DFT results

| Formula | Space group | Case | Method | Remark | Result |
|---|---|---|---|---|---|
| Mn6PbSn | P-6m2 | (11-20) surface | DFT-r2SCAN | - | E_vac − E_F 3.96 eV |
| SnCr3C | Pm-3m, #221 | - | DFT-r2SCAN | - | atomic volume 13.6 Å³/atom |
| Mn7Nb4Zr2 | R-3m, #166 | - | DFT-r2SCAN | - | crystal density 7.44 g/cc; energy above the convex hull of competing phases 18 meV/atom; cohesion energy 4.67 eV per atom; electronic density of states at the Fermi level N(E_F) 0.92 per eV per atom |
| Nb7S9 | R3 | - | r2SCAN+rVV10 | - | compression modulus 124 GPa |
| MnScSi | Pnma, #62 | - | DFT-r2SCAN | - | modulus of rigidity 72 GPa; Young's modulus 172 GPa |
| Sr5GeAs2 | I4/mmm | - | DFT-r2SCAN | - | crystal density 3.44 g/cc; energy above the convex hull of competing phases 305 meV/atom; cohesion energy 3.10 eV per atom; electronic density of states at the Fermi level N(E_F) 0.98 per eV per atom |
| RuGd3O7 | Cmc21, #36 | - | a test of r2SCAN's magnetic order (no splitting calculated) | not an altermagnet | mean AM spin splitting at the HSE06 level 0.000 eV |
| SnPd4H2 | C2, #5 | - | DFT-r2SCAN | - | modulus of rigidity 43 GPa; Young's modulus 117 GPa |